crystal  space group  system  method  remark  computed band gap [eV]  measured
SnWS4  Pmmn  2D form, 2L  vdW-DF3-opt1  -  0.0  -
SnPt4  I4/m  -  r2SCAN+SOC  -  0.0  -
AgCdCa2  P4/mmm  -  HISS  -  0.0  -
Ba4GeBr4(010) surface  C2/m  slab thickness = 9.5 Å  HISS+SOC  -  0.8  -
Nb2Ti3C5  C2/m  (100) surface, 8.9 Å film  HISS  -  0.0  -
InAu3Sb2(100) surface  I4/mmm  slab thickness = 7.9 Å  BEEF-vdW  -  0.0  -
MoAl  Fd-3m  (110) surface, 8.7 Å film  HSE06 hybrid DFT  -  0.0  -
Zn2Be2TeS3  Cm  -  DD-RSH-CAM  -  3.3  -
InLaOSe2  P4/nmm  -  N12  -  1.0  -
InNi3Sc4  C2/m  -  HSE06 hybrid DFT  -  0.0  -
LiKS  P4/nmm  -  HISS  -  4.7  -
Cs4BeP2  R-3m  -  HSE06 hybrid DFT  -  1.7  -
Ga2GeSe(110) surface  I-42d  slab thickness = 6.1 Å  HISS  -  0.9  -
HfMoGe  Pnma  (100) surface, 7.0 Å film  GGA-PBEsol  -  0.0  -
Cs2TcBr6  Fm-3m  (110) surface, 14.8 Å film  r2SCAN meta-GGA  -  0.0  -
Al3GaInSb5  R3m  -  GGA-PBEsol  doubtful: the gap is so narrow that the bands may be crossed or inverted  0.1  -
Hg2As3Br(100) surface  C2/c  slab thickness = 8.0 Å  HSE06 hybrid DFT  -  2.1  -
AlRuCrHf  F-43m  -  r2SCAN meta-GGA  -  0.3  -
HfSSe  P21/m  2D form, thickness 1 layer  DFT-LDA  -  0.6  -
α-ZrI2  -  -  rVV10  -  0.2  band gap = 0.1 eV (α (β-MoTe2 type), approximate, electrical)
InAuSc(10-10) surface  P63/mmc  slab thickness = 8.3 Å  HSE06 hybrid DFT  -  0.0  -
FeCo2Ge  Pm-3m  -  DFT-LDA  -  0.0  -
Rh4MnHf5(110) surface  P4/mmm  slab thickness = 4.5 Å  HSE06 hybrid DFT  -  0.0  -
Ga3CuNd  I4mm  -  HSE06 hybrid DFT  -  0.0  -